Calculated properties

AlWO5 (space group No. 2) | HSE06+D3 | volume 11.0 Å³ per atom
MgTiNi2(111) (space group No. 225), spin-unpolarized | r2SCAN | surface energy 1.80 J/m²
La2HfO4 (space group R-3m) | r2SCAN | density 7.06 g/cm³ | energy above competing phases 81 meV/atom | cohesive energy 7.06 eV/atom | states at Fermi level 0.06 per eV per atom
CrFe3As3 (space group No. 9) | r2SCAN+rVV10 | density 6.89 g/cm³ | energy above competing phases 250 meV/atom | cohesive energy 3.90 eV/atom | states at Fermi level 0.41 per eV per atom
La3Ni2IrO9 (space group C2/c) | r2SCAN+U | volume 12.3 Å³ per atom
Ba4Mn2Ta2O11F (space group P42/mmc) | r2SCAN | density 7.34 g/cm³ | energy above competing phases 34 meV/atom | cohesive energy 6.21 eV/atom
V3Fe8Ni12B6 (space group No. 225) | r2SCAN | calculated band gap 0.00 eV
MnFeIr (space group No. 63) | r2SCAN | magnetic moment 0.00 μB per atom
NaSrRuSiO6 (space group No. 216) | HSE06 | magnetic moment 0.00 μB per atom
CaV2O6 (space group No. 12) | HSE06 | calculated least direct gap 4.44 eV
CrCoSi (space group Pnma), (210) surface | r2SCAN | work function 4.65 eV
HgSn2SbAs (space group No. 74) | r2SCAN+rVV10 | density 6.57 g/cm³ | energy above competing phases 87 meV/atom | cohesive energy 2.66 eV/atom | states at Fermi level 0.17 per eV per atom
BiAlO3 (space group Cm) | HSE06 | calculated least direct gap 3.67 eV
GaReI6 (space group No. 2) | r2SCAN+rVV10 | density 5.14 g/cm³ | energy above competing phases 20 meV/atom | cohesive energy 2.76 eV/atom
VCr2Cu (space group No. 129) | r2SCAN | density 7.03 g/cm³ | energy above competing phases 59 meV/atom | cohesive energy 3.83 eV/atom | states at Fermi level 0.28 per eV per atom
WMo4ReC6 (space group No. 189) | r2SCAN | shear modulus 285.4 GPa | Young's modulus 687 GPa
Ba5P2F4 (space group No. 156) | r2SCAN | shear modulus 13 GPa | Young's modulus 35 GPa
V3Mn3C (space group No. 227) | r2SCAN | largest atomic moment 2.73 μB | magnetisation 0.09 T | size of the spin polarisation at Fermi level 3 %
LiAg2F6 (space group No. 143) | r2SCAN | shear modulus 15 GPa | Young's modulus 42 GPa
CoS2 (space group No. 164) | r2SCAN+rVV10 | density 4.57 g/cm³ | cohesive energy 4.08 eV/atom | states at Fermi level 0.722 per eV per atom; vs measured: CoS2 (cattierite, Pa-3): density = 4.82 g/cm³ (from X-ray cell)
LaYCo2Ni6B2 (space group No. 191), compare: mixture | PBEsol | volume in PBEsol 12.26 Å³ per atom | formation energy in PBEsol -0.391 eV per atom | largest moment on an atom in PBEsol 1.24 μB
KSrGd2Y3O5Cl6 (space group Cm) | HSE06 | calculated band gap 0.94 eV
Ni3CuAl3Si5 (space group No. 160) | r2SCAN | calculated band gap 0.00 eV
AgZrO3 (space group No. 204) | r2SCAN | formation energy -2.21 eV per atom